Simulation summary

We ran HSE on monoclinic InNaRb2ICl3 in Pm, no. 6 (remark: doubtful: the cell and its end members may not have kept one structure) and found that its energy of mixing ΔE_mix (reference states: Rb2NaInI4 and Rb2NaInCl4, both in space group P2/m) is 4.755 meV per atom.